Simulation summary

According to r²SCAN+rVV10, SrMn2P2 [P-3m1] has a volume of 20.9 Å³/atom.
When ZnIn2Ga2O7 (amorphous) is measured, the band gap is 3.3 eV (film, nominal composition from sputtering target). At the HSE level, ZnIn2Ga2O7 [No. 194] shows a computed band gap of 0.00 eV.
At the a learned potential, at 300 K with vibrations, on a structure that the potential relaxed and DFT didn't level, Li3ScTe3 [R-3] shows a volume at 300 K with vibrations by a learned potential of 25.73 Å³ per atom.
At the linear response in PBEsol level, Ti5Al2C2N [R-3m] shows an electron-phonon coupling λ of 0.23.
At the r²SCAN+rVV10 level, PtPb [P63/mmc] shows a highest plasma frequency of any direction of 7.59 eV and a difference between the highest and the lowest plasma frequency of 2.14 eV.
According to r²SCAN+rVV10, KOH [No. 36] has a depth of the polar well of 22.1 meV per atom and a barrier to reversing the polarisation of 22.1 meV per atom.
According to r²SCAN+rVV10, Nb4HTe2 [No. 115] has a density of 7.87 g/cm³, a cohesive energy of 5.25 eV/atom and a states at Fermi level of 0.727 per eV per atom.
At the r²SCAN level, hexagonal TiB2 shows a width of the hyperbolic range of photon energy of 0.00 eV, a chroma C* of 5, a lightness L* of 79, a redness a* of 0.00, a yellowness b* of 5 and a least plasma energy over polarisations of 3.55 eV.
At the r²SCAN level, Bi4Si9O24 [P-6] (remark: without LO-TO splitting) shows a top optical phonon of 1131 cm-1.
According to optB86b-vdW, baddeleyite-type NbON has a density of 6.35 g/cm³ and an energy above competing phases of -46 meV/atom.
According to r²SCAN, Co2AlSi [Fm-3m] has an energy of formation of -0.52 eV/atom.
At the r²SCAN, for the best-conducting or the mean polarisation level, Li2Cd2In [No. 166] shows an energy of the lowest plasmon for the best-conducting or the mean polarisation of 9.42 eV.
At the r²SCAN+rVV10 level, LiTl2TaTe4 [No. 121] shows an energy of formation of -0.48 eV/atom.
According to GGA-PBEsol, rock-salt ZrP has a rise of pressure for each kelvin at fixed volume and 300 K by PBEsol of 3.67 MPa/K.
At the r²SCAN level, Li7Cu5Ta4O16 [No. 3] shows a net moment of 0.00 μB/atom.
At the anisotropic Eliashberg theory in PBEsol level, MoAs [P-6m2] shows a superconducting temperature by anisotropic Eliashberg theory of 0.0 K.